Compound; Case; Functional; Remark; Result
RuO(C6H6)(a) → RuO(a) + C6H6(a) on the ruthenium (10-15) surface; -; rev-vdW-DF2; "this method puts whole depositions too far uphill; a bond is so stretched that an adsorbate may be little more than its pieces"; reaction energy E_rxn, non-interacting separate adsorbates -0.35 eV
amorphous SiO2 with 4.1×10¹⁴ OH/cm²; "reaction [C4H12NSi]* + Ru(C6H6)(chd) → [C4H12NSi]Ru(C6H6)* + chd (Ru(C6H6)(chd) = (benzene)(1,3-cyclohexadiene)ruthenium) at a full inhibitor layer of bis(dimethylamino)dimethylsilane (bound by SiMe2(NMe2)2 + H* → SiC4H12N* + C2H7N; 2.1 per nm²), 1.45 nm² cell"; optB88-vdW//r2SCAN+rVV10; "not checked against measurements; one patch of a glass that a learned potential made; the separated products may be too high; the slab has a lower form"; overall energy change of reaction from isolated reactants to isolated products 2.35 eV
Mo(110) (clean surface); "reaction MoO2Cl2 → MoO2Cl2* (between the inhibitors) at a full inhibitor layer of butanoic acid (bound by nPrCOOH → C4H7O* + O* + ½ H2; 3.9 per nm²), 1.54 nm² cell"; r2SCAN+rVV10; "not checked against measurements; the inhibitors move aside, over an unknown barrier"; reaction energy to the adsorbed products, relative to the separated reactants -2.51 eV